First-principles data

With GGA-PBEsol, we obtain for Mo self-diffusion along the coincidence interface of Mo(110) with TiN(001) (periodic interface cell with 12:10 surface cells, 26.2° between the lattices, TiN strain -1.9% × -4.1%) (remark: the same calculation in r2SCAN missed its lab check; an idealized interface) a molybdenum vacancy migration barrier in the [-111] direction of 1.06 eV, a molybdenum vacancy migration barrier in the [1-12] direction of 1.57 eV, an E_m^SIA along [-111] for Mo of 1.06 eV and an E_m^SIA along [1-12] for Mo of 1.06 eV.

Calculations on Mo self-diffusion along the coincidence interface of Mo(110) with Si-terminated 3C-SiC(111) (matched at 6:5 surface cells, rotated by 19.5°, SiC strained by 2.3% and 0.2%) with RPBE (remark: the same calculation in r2SCAN missed its lab check; an idealized interface) yield a molybdenum vacancy migration barrier in the [-111] direction of 1.45 eV, a molybdenum vacancy migration barrier in the [1-12] direction of 1.87 eV, an E_m^SIA along [-111] for Mo of 0.42 eV and an E_m^SIA along [1-12] for Mo of 0.54 eV.

With RPBE, we obtain for Mo self-diffusion along the Σ9 (114)[1-10] symmetric tilt grain boundary in bcc Mo (remark: the same calculation in r2SCAN missed its lab check) a molybdenum vacancy migration barrier in the [1-10] direction of 1.00 eV, a molybdenum vacancy migration barrier in the [22-1] direction of 1.00 eV, an E_m^SIA along [1-10] for Mo of 0.44 eV and an E_m^SIA along [22-1] for Mo of 0.79 eV.

With RPBE, we obtain for Mo self-diffusion along the coincidence interface of Mo(110) with Ru(0001) (matched at 15:16 surface cells, rotated by 24.7°, Ru strained by 3% and 0.9%) (remark: the same calculation in r2SCAN missed its lab check; an idealized interface) a molybdenum vacancy migration barrier in the [-111] direction of 1.19 eV and a molybdenum vacancy migration barrier in the [1-12] direction of 1.19 eV.

Calculations on Mo self-diffusion along the coincidence interface of Mo(110) with N-terminated WC-type TaN(0001) (periodic interface cell with 15:14 surface cells, 0.4° between the lattices, TaN strain 1.4% × -0.7%) with RPBE (remark: the same calculation in r2SCAN missed its lab check; an idealized interface) yield a molybdenum vacancy migration barrier in the [-111] direction of 2.14 eV and a molybdenum vacancy migration barrier in the [1-12] direction of 1.42 eV.

With r2SCAN+rVV10, we obtain for Mo self-diffusion along the metastable form of the coincidence interface of Mo(110) with two sheets of graphene (16:22 coincidence cell, 6.2° rotation, graphene strained -0.1% and -2.6%) (remark: the same calculation in r2SCAN missed its lab check; an idealized interface; the clean interface may be only metastable) a molybdenum vacancy migration barrier in the [-111] direction of 1.68 eV, a molybdenum vacancy migration barrier in the [1-12] direction of 1.68 eV, an E_m^SIA along [-111] for Mo of 0.91 eV and an E_m^SIA along [1-12] for Mo of 0.91 eV.

Calculations on Mo self-diffusion along the coincidence interface of Mo(110) with Ti(0001) (surface cell ratio 15:14, misorientation 0.4°, Ti strain ε1 = 1.4%, ε2 = -0.6%) with r²SCAN (remark: this method missed its lab check; an idealized interface; metastable, as the host can rebuild around the defect) yield a molybdenum vacancy migration barrier in the [-111] direction of 1.30 eV and a molybdenum vacancy migration barrier in the [1-12] direction of 1.03 eV.